{"compound": "S for Ge in the film (site 1, with 1 Ti, 3 Ge and 1 Si as neighbours) at a contact of amorphous Ti0.33(Si,Ge)0.67 on Si0.5Ge0.5, sample 1", "method": "r2SCAN (VASP, relaxed)", "segregation energy from the bulk [eV]": -2.32, "shift of the electron barrier [eV]": -0.0557, "volume added by the dopant [Å³]": 18.2}